We ran PBEsol on monoclinic Hf1 O9 Pb3 Ti2 in Cm and found that its computed direct gap E<sub>g</sub>,dir is 2.456 eV.